Co$_{3}$MoTi$_{2}$Si$_{3}$ (space group No. 38) by DFT-r2SCAN → lattice constant a 3.626 Å, lattice constant b 10.24 Å, lattice constant c 6.115 Å, density 6.620 g/cm³, mean distance to the nearest neighbour 2.380 Å, mean distance from Co to its 12 nearest neighbours 2.603 Å
chalcopyrite ZnGeAs$_{2}$ (space group No. 122), silver incorporated on the germanium sublattice (Ag$_{Ge}$), 1 in 8 by DFT-r2SCAN → lattice constant a 5.675 Å, lattice constant c 11.24 Å, mean distance from the doped site to its 4 nearest neighbours 2.523 Å, change in volume per atom 0.401 %
SnGe$_{3}$Si$_{3}$ (space group No. 160), antimony incorporated on the tin sublattice (Sb$_{Sn}$) (next to 1 Ge and 3 Si), 25% Sb by DFT-PBEsol → lattice constant a 3.970 Å, lattice constant c 72.25 Å, mean distance from the doped site to its 4 nearest neighbours 2.886 Å, change in volume per atom 1.935 %
Co$_{3}$IrSc$_{2}$ (space group No. 166) by DFT-r2SCAN → lattice constant a 4.830 Å, lattice constant c 12.37 Å
GaFeRuMn (space group No. 160), silicon incorporated on the gallium sublattice (Si$_{Ga}$), 1 in 8 by DFT-PBEsol → lattice constant a 4.081 Å, lattice constant c 9.978 Å, mean distance from the doped site to its 8 nearest neighbours 2.445 Å, change in volume per atom -0.477 %
A-site-ordered perovskite Cu$_{3}$Ru$_{4}$LaO$_{12}$, phosphorus incorporated on the oxygen sublattice (P$_{O}$), 1 in 24 by DFT-r2SCAN → lattice constant a 7.516 Å, mean distance from the doped site to its 3 nearest neighbours 2.097 Å, change in volume per atom 2.616 %
ZrS$_{2}$ (space group No. 186), arsenic incorporated on the sulfur sublattice (As$_{S}$) (site 1 of 2), 1 in 16 by r²SCAN+D3(BJ) → lattice constant a 3.680 Å, lattice constant c 11.75 Å, mean distance from the doped site to its 3 nearest neighbours 2.692 Å, change in volume per atom -0.255 %
Ta3Sn (space group Pm-3n), Ge substituting for Sn, 1 in 8 by DFT-r2SCAN → lattice constant a 5.276 Å, mean distance from the doped site to its 12 nearest neighbours 2.885 Å, change in volume per atom -0.972 %
Sc2BiO2 (space group I4/mmm) by DFT-r2SCAN → lattice constant a 3.657 Å, lattice constant c 12.79 Å, density 6.422 g/cm³, mean distance to the nearest neighbour 2.342 Å, mean distance from Sc to its 4 nearest neighbours 2.076 Å
Al$_{4}$Cu$_{2}$Fe (space group No. 139), silicon incorporated on the aluminum sublattice (Si$_{Al}$), 1 in 20 by DFT-r2SCAN → lattice constant a 4.044 Å, lattice constant c 11.67 Å, mean distance from the doped site to its 11 nearest neighbours 2.630 Å, change in volume per atom -0.569 %
Na5HCl4 (space group I4/mmm) by DFT-r2SCAN → lattice constant a 3.917 Å, lattice constant c 27.35 Å
Cu2B2SSe3 (space group C2), As substituting for S, 1 in 4 by DFT-r2SCAN → lattice constant a 10.83 Å, lattice constant b 5.288 Å, lattice constant c 5.182 Å, mean distance from the doped site to its 2 nearest neighbours 2.048 Å, change in volume per atom 1.175 %
2H-SiC, bromine incorporated on the carbon sublattice (Br$_{C}$), 1 in 36 by DFT-r2SCAN → lattice constant a 3.094 Å, lattice constant c 5.095 Å, mean distance from the doped site to its 4 nearest neighbours 2.445 Å, change in volume per atom 2.175 %
ordered Ga$_{0.5}$Al$_{0.5}$P (space group No. 166) by DFT-r2SCAN → lattice constant a 3.852 Å, lattice constant c 38.79 Å
Ge$_{3}$PO$_{4}$F$_{3}$ (space group No. 1), sulfur incorporated on the oxygen sublattice (S$_{O}$) (site 3 of 4), 12.5% S by DFT-PBEsol → lattice constant a 4.709 Å, lattice constant b 7.041 Å, lattice constant c 7.023 Å, mean distance from the doped site to its nearest neighbour 2.042 Å, change in volume per atom 4.375 %
Al$_{3}$CuNi$_{2}$Y$_{3}$, (10$\bar{1}$0) surface slab, about 12 Å thick (on the ordered crystal's own axes) by DFT-PBEsol → lattice constant a 3.923 Å, lattice constant b 6.880 Å, mean distance to the nearest neighbour 2.634 Å, height between the outermost atoms 10.71 Å
auricupride (Cu$_{3}$Au), magnesium incorporated on the copper sublattice (Mg$_{Cu}$), 1 in 24 by DFT-r2SCAN → lattice constant a 3.752 Å, mean distance from the doped site to its 12 nearest neighbours 2.697 Å, change in volume per atom 1.194 %
YRhAuAg (space group Pmmm) by DFT-r2SCAN → lattice constant a 4.006 Å, lattice constant b 4.103 Å, lattice constant c 4.416 Å
B1 ScSe, rhenium incorporated on the scandium sublattice (Re$_{Sc}$), 25% Re by DFT-r2SCAN → lattice constant a 5.435 Å, mean distance from the doped site to its 6 nearest neighbours 2.675 Å, change in volume per atom -1.352 %
ordered CdS$_{0.2}$Te$_{0.8}$ (space group No. 8) by DFT-r2SCAN → lattice constant a 7.876 Å, lattice constant b 4.547 Å, lattice constant c 18.75 Å
Nb$_{2}$Cu$_{3}$O$_{8}$ (space group No. 2), calcium incorporated on the copper sublattice (Ca$_{Cu}$) (site 1 of 2), 1 in 6 by DFT-r2SCAN (remark: not the ground state) → lattice constant a 5.207 Å, lattice constant b 5.547 Å, lattice constant c 6.124 Å, mean distance from the doped site to its 4 nearest neighbours 2.211 Å, change in volume per atom 2.101 %
ordered KLi$_{2}$As$_{0.5}$Sb$_{0.5}$ (space group No. 25), strontium incorporated on the potassium sublattice (Sr$_{K}$) (site 2 of 2), 1 in 8 by DFT-r2SCAN → lattice constant a 4.623 Å, lattice constant b 6.544 Å, lattice constant c 6.703 Å, mean distance from the doped site to its 12 nearest neighbours 3.594 Å, change in volume per atom -0.392 %
AgNCO (space group No. 63), sodium incorporated on the silver sublattice (Na$_{Ag}$), 12.5% Na by r²SCAN+D3(BJ) → lattice constant a 3.725 Å, lattice constant b 10.68 Å, lattice constant c 5.946 Å, mean distance from the doped site to its 2 nearest neighbours 2.352 Å, change in volume per atom 0.611 %
PbTa$_{8}$ (space group No. 139) by DFT-r2SCAN (remark: doubtful: the cell's symmetry or starting geometry may have kept it from a lower structure) → lattice constant a 9.910 Å, lattice constant c 3.425 Å
CdAs2 (space group I4122), Ir substituting for Cd, 1 in 8 by DFT-r2SCAN → lattice constant a 8.018 Å, lattice constant c 4.618 Å, mean distance from the doped site to its 4 nearest neighbours 2.432 Å, change in volume per atom -2.713 %
RhZr$_{4}$Ge (space group No. 97) by DFT-r2SCAN → lattice constant a 6.603 Å, lattice constant c 5.455 Å
AlAg$_{6}$ (space group No. 12) by DFT-r2SCAN → lattice constant a 9.114 Å, lattice constant b 4.101 Å, lattice constant c 6.409 Å
ordered Sn$_{0.5}$Ge$_{0.25}$Si$_{0.25}$ (space group No. 164) by DFT-r2SCAN → lattice constant a 4.251 Å, lattice constant c 14.31 Å
anatase-type ZrO$_{2}$ by DFT-r2SCAN → lattice constant a 4.015 Å, lattice constant c 10.71 Å, density 4.741 g/cm³, mean distance to the nearest neighbour 2.074 Å, shortest distance between two atoms 2.074 Å [experimental value: ZrO2 (monoclinic, P21/c): density 5.82 g/cm³]
BiSb$_{3}$S$_{6}$ (space group No. 11), arsenic incorporated on the antimony sublattice (As$_{Sb}$) (site 1 of 3), 16.7% As by DFT-HSE06 → lattice constant a 11.55 Å, lattice constant b 3.815 Å, mean distance from the doped site to its 3 nearest neighbours 2.367 Å, change in volume per atom -1.175 %
chalcopyrite InCuTe$_{2}$ by DFT-r2SCAN → lattice constant a 6.238 Å, lattice constant c 12.47 Å [experimental value: a = 6.179, c = 12.365 Å (chalcopyrite, 298 K)]
Ag$_{2}$SiTe$_{3}$ (space group No. 14) by DFT-PBEsol → lattice constant a 7.086 Å, lattice constant b 7.261 Å, lattice constant c 14.64 Å